{"compound": "reaction Ru(dmpd)2* → Ru(CH3C(CH)CHC(CH2)CH3)(dmpd)* + H* on Ru(10-15)", "system": "dmpd: 2,4-dimethylpentadienyl", "method": "optB88-vdW//rev-vdW-DF2", "remark": "this method puts whole depositions too far uphill", "ΔE_rxn (species adsorbed separately) [eV]": -1.55}
{"compound": "Co + Ag system (two neutral atoms in free space)", "system": "lowest potential curve found, separated-atom asymptote set to zero", "method": "scalar-relativistic LDA", "remark": "not checked against measurements", "two-body interaction energy at 2.2 Å separation [eV]": -2.226}
{"compound": "polar orthorhombic (Pca21) Hf0.5Zr0.5O2 with Ce on 6.25% of the cation sites", "system": "clamped to the polar phase's (111) plane at -3% biaxial strain, in its own lowest orientation, one quasi-random Hf15Zr15Ce2O64 cell", "method": "r2SCAN+rVV10", "average effective coordination number of O": 3.4, "mean O bond length [Å]": 2.123}
{"compound": "amorphous 10:1:1 indium-gallium-zinc oxide", "system": "O atom (bonded to 3 In and 1 Ga; 2.76 Å from the defect) at an O vacancy holding one H (charge +1; as H on metal; the missing O was bonded to 4 In; nearest metals In at 2.0 Å, In at 2.3 Å, In at 2.6 Å, In at 2.7 Å and Ga at 3.4 Å)", "method": "DFT-r2SCAN", "remark": "not checked against measurements; a learned potential made the glass; without the cell's charged background, about 0.2 eV higher per unit of positive charge; with the core hole its sign may differ", "initial-state ΔBE(O 1s) vs. the O mean in the defect-free film [eV]": 0.79, "initial-state ΔBE(O 1s) vs. the same atom without the defect [eV]": 0.11}
{"compound": "α-cristobalite SiO₂(101) surface with 4.9 single silanols/nm²", "system": "etch step (*O)Si(CH3)3 + H2O(g) → *OH + Si(CH3)3(OH)(g) (H2O breaking the last Si-O back bond), lateral cell size: 1.63 nm²", "method": "transition-state theory on HSE06-D3(BJ)//r2SCAN+rVV10 with a CCSD(T) cluster correction", "remark": "r2SCAN+rVV10 missed its lab check on barriers", "log10 of the reaction rate per free site in s⁻¹ from the gas phase at 1 Torr and 25 °C": -20.6, "log10 of the reaction rate per free site in s⁻¹ from the gas phase at 1 Torr and 250 °C": -11.3, "log10 of the reaction rate per free site in s⁻¹ from the gas phase at 1 Torr and 600 °C": -6.3, "common logarithm of the rate coefficient in s⁻¹ for crossing the barrier from the adsorbed state at 25 °C": -18.1, "common logarithm of the rate coefficient in s⁻¹ for crossing the barrier from the adsorbed state at 250 °C": -5.1, "common logarithm of the rate coefficient in s⁻¹ for crossing the barrier from the adsorbed state at 600 °C": 1.8}
{"compound": "germanium interstitial in amorphous TaN", "system": "inserted into the largest voids, then relaxed, average over sites", "method": "RPBE on r2SCAN geometries", "remark": "not checked against measurements; a learned potential made the glass; the glass settled further at some sites", "formation energy with μ_Ge = E(bulk Ge) [eV]": 1.42}
{"compound": "hydroxylated α-Al2O3(0001), with 15.3 bridging OH per nm²", "system": "band of the antisymmetric C-H stretch of CH3 bonded to O (one mode per cell) at the reacting site after the step O-H* + Hf(MeCp)2Me(OMe) → O-Hf(MeCp)2(OMe)* + CH4, 1.4 nm² cell", "method": "DFT-PBEsol", "remark": "the product may have lower forms", "mean internuclear distance r of the bonds taking part in the stretch [Å]": 1.107}
{"compound": "reaction Si(CH3)2(N(CH3)2)* → N(CH3)2* + Si(CH3)2* on Mo(110)", "method": "rev-vdW-DF2", "length of the breaking N-Si bond in the transition state [Å]": 2.69, "transition-state imaginary-mode wavenumber with immobile slab atoms, sign dropped [1/cm]": 153, "net atomic Bader charges summed over the adsorbate in the transition state [e]": -0.59, "ZPE(TS) − ZPE(reactant state) [eV]": -0.08}